First-principles data

With r²SCAN+rVV10 shifted to the HSE06 gap, we obtain for Ba2ZnZrSe5 (Cmc21) a RI (long-wavelength limit) of 2.64, a high-frequency dielectric constant ε<sub>∞</sub> of 6.96, an index of refraction at 589 nm of 2.98, an optical birefringence (λ → ∞) of 0.187, a birefringence value (Δn) at λ = 589 nm of 0.356 and an energy at which direct absorption first reaches 1 per micrometre of 1.71 eV. With DFT (r2SCAN), we obtain for Sc<sub>4</sub>Co<sub>3</sub>Pt (Pmmm, no. 47) a N(E<sub>F</sub>) of 0.34 per eV per atom. With DFT (r2SCAN), we obtain for Sc<sub>2</sub>Hf<sub>2</sub>Zr (R-3m, no. 166) a calculated band gap in the presence of spin-orbit coupling of 0.00 eV. With DFT (r2SCAN), we obtain for CuMg<sub>2</sub>Se<sub>3</sub> (P6<sub>3</sub>/mcm, no. 193) a distance between the nearest copper and selenium atoms of 2.30 Å and a distance between the nearest magnesium and selenium atoms of 2.73 Å. Calculations on Ba3Zn2Ga (C2/c) with DFT (r2SCAN) yield an E<sub>form</sub> of -0.29 eV/atom. Calculations on Ca<sub>3</sub>AgGa<sub>2</sub> (Cmmm, no. 65) with DFT (r2SCAN) yield a distance between the nearest calcium and gallium atoms of 3.15 Å and a distance between the nearest calcium and silver atoms of 3.17 Å. With r²SCAN+U+rVV10, we obtain for Rb<sub>2</sub>LiMnCl<sub>6</sub> (P-3m1, no. 164) a density ρ of 3.02 g/cm3. Calculations on La6PtAs2 (P-62m) with r²SCAN+rVV10 yield an average volume per atom of 28.3 Å³/atom. Calculations on Tl<sub>3</sub>Mn<sub>2</sub>Br<sub>8</sub> (C2/m, no. 12) with r²SCAN+U+rVV10 yield an average volume per atom of 33.7 Å³/atom. Calculations on RbKSiS<sub>3</sub> (C2/m, no. 12) with r²SCAN+rVV10 yield a modulus of the potassium nuclear quadrupole coupling e²Qq/h of 1.62 MHz, a K NQR frequency ν<sub>NQR</sub> (highest line) of 0.909 MHz, a V<sub>zz</sub>(Si) of -3.67 ×10²¹ V/m² and an electric field gradient asymmetry η at the silicon nucleus of 0.75. Calculations on GaPoCl (Pnnm, no. 58) with r²SCAN+rVV10 yield an in-plane conduction-band effective mass of 0.18 m0, a DOS effective mass m<sub>d</sub>* of the conduction band of 0.25 m0, an effective density of states for electrons at T = 300 K of 3.1e+18 cm⁻³, an energy offset of the second conduction band from the first of 0.23 eV, a hole eff. mass of 0.36 m0 and an in-plane m<sub>h</sub>* of 0.26 m0. Calculations on Ti<sub>2</sub>Ta<sub>4</sub>W (P-1, no. 2) with DFT (r2SCAN) yield a mean net atomic charge of Ti from Bader analysis of 0.97 e, a mean net atomic charge of Ta from Bader analysis of -0.23 e and a mean net atomic charge of W from Bader analysis of -1.02 e. Calculations on Fr2TcBr6 (Fm-3m) with r²SCAN+rVV10 yield a calculated minimum vertical gap between the valence and conduction bands of 1.98 eV and a calculated band gap in the presence of spin-orbit coupling of 1.87 eV. With DFT (r2SCAN), we obtain for La2Pd3Ga (Fmmm) an imaginary part of the dielectric constant due to interband transitions at 0.5 eV of 73, an imaginary part of the dielectric constant due to interband transitions at 0.75 eV of 54, an imaginary part of the dielectric constant due to interband transitions at 1 eV of 35, an imaginary part of the dielectric constant due to interband transitions at 1.25 eV of 21, an imaginary part of the dielectric constant due to interband transitions at 1.5 eV of 17 and an imaginary part of the dielectric constant due to interband transitions at 2 eV of 11. Calculations on Pd7AgGa2 (I4/mmm) with DFT (r2SCAN) yield an E<sub>form</sub> of -0.34 eV/atom. With DFT (r2SCAN), we obtain for CaPt2Si2 (I4/mmm) a Ca 3d partial density of states at the Fermi level per eV per Ca atom of 0.34, a Pt 5d partial density of states at the Fermi level per eV per Pt atom of 0.44 and a Si 3p partial density of states at the Fermi level per eV per Si atom of 0.39. With DFT (r2SCAN), we obtain for Sc<sub>5</sub>NiPd<sub>4</sub> (P4/mmm, no. 123) a 400–700 nm absorption cross section per volume of a sphere in water in the small-particle limit of 29 μm²/μm³ and a 700–1350 nm absorption cross section per volume of a sphere in water in the small-particle limit of 7.3 μm²/μm³. With r²SCAN+rVV10, we obtain for FrGdCdSe3 (Cmcm) a CBM effective mass of 29.00 m0. Calculations on Ca<sub>2</sub>MgIn<sub>2</sub> (C2/m, no. 12) with DFT (r2SCAN) yield a plasma frequency of 3.41 eV, an rms Fermi velocity ⟨v_F²⟩^(1/2) of 4.94 ×10⁵ m/s, a product of electrical resistivity ρ and carrier mean free path λ of 22.4 ×10⁻¹⁶ Ω m², an ω<sub>p</sub>,min of 2.79 eV, a plasma frequency along the direction where it is highest of 3.74 eV and a resistivity–mean free path product along the best axis of 17.6 ×10⁻¹⁶ Ω m². Calculations on Cs<sub>2</sub>NaCaF<sub>6</sub> (Fm-3m, no. 225) with DFT (r2SCAN) yield a Ca 3d partial density of states at the Fermi level per eV per Ca atom of 0.018 and a F 2p partial density of states at the Fermi level per eV per F atom of 2.24. Calculations on LaRh<sub>2</sub>GaSi (I4mm, no. 107) with DFT (r2SCAN) yield a N(E<sub>F</sub>) of 0.51 per eV per atom. Calculations on C<sub>13</sub>H<sub>6</sub>F<sub>4</sub>I<sub>2</sub>N<sub>2</sub>S (P-1, no. 2) with r²SCAN+rVV10 yield a distance between the nearest carbon and iodine atoms of 2.09 Å. Calculations on VMnFeCo (F-43m, no. 216) with DFT (r2SCAN) yield a wavelength of the reflectance dip of 400 nm and a reflectance at the dip of 51 %. With DFT (r2SCAN), we obtain for MgNb<sub>3</sub>Se<sub>6</sub> (P6<sub>3</sub>22, no. 182) a plasma frequency of 2.27 eV, an rms Fermi velocity ⟨v_F²⟩^(1/2) of 3.40 ×10⁵ m/s, a product of electrical resistivity ρ and carrier mean free path λ of 32.9 ×10⁻¹⁶ Ω m², an ω<sub>p</sub>,min of 1.51 eV, a plasma frequency along the direction where it is highest of 2.57 eV and a resistivity–mean free path product along the best axis of 25.3 ×10⁻¹⁶ Ω m². With r²SCAN+rVV10, we obtain for Ba<sub>2</sub>Sr<sub>2</sub>Sb<sub>2</sub>S (I4/mmm, no. 139) a m<sub>h</sub>* (ab plane) of 1.6 m0 and a c-axis hole effective mass of 0.32 m0. With DFT (r2SCAN), we obtain for PuPb<sub>2</sub> (I4<sub>1</sub>/amd, no. 141) a 6d-projected electron count per Pu site in the occupied bands of 2.3, a Pu 6d-band center vs. E<sub>F</sub> (occupied states) of -2.88 eV, a 5f-projected electron count per Pu site in the occupied bands of 5.5, a Pu 5f-band center vs. E<sub>F</sub> (occupied states) of -0.88 eV, a 6s-projected electron count per Pb site in the occupied bands of 1.5 and a Pb 6s-band center vs. E<sub>F</sub> (occupied states) of -8.46 eV. Calculations on Ba2Mg6PdGa (R-3m) with DFT (r2SCAN) yield an imaginary part of the dielectric constant due to interband transitions at 3 eV of 7.9 and an imaginary part of the dielectric constant due to interband transitions at 5 eV of 2.6. With DFT (r2SCAN), we obtain for Ba6RhPtAu (P-31c) a mean Ba Bader volume of 42.3 Å3, a mean Rh Bader volume of 44.1 Å3, a mean Pt Bader volume of 44.7 Å3 and a mean Au Bader volume of 53.3 Å3. Calculations on Hf<sub>2</sub>Ru<sub>5</sub>AlB<sub>2</sub> (P4/mbm, no. 127) with DFT (r2SCAN) yield a CIE L* of 72, a CIE a* of -1, a CIE b* of -3 and a C*<sub>ab</sub> of 3. With r²SCAN+rVV10, we obtain for GdCBr (C2/m) a nearest-neighbour C–C distance of 1.33 Å, a distance between the nearest gadolinium and carbon atoms of 2.35 Å and a distance between the nearest gadolinium and bromine atoms of 2.90 Å. With hybrid DFT (HSE06), we obtain for LiGdO2 (P21/c) a calculated electronic band gap of 5.33 eV. With DFT (r2SCAN), we obtain for Co<sub>8</sub>Au (I4/mmm, no. 139) a Co 3d partial density of states at the Fermi level per eV per Co atom of 0.59 and an Au 5d partial density of states at the Fermi level per eV per Au atom of 0.14.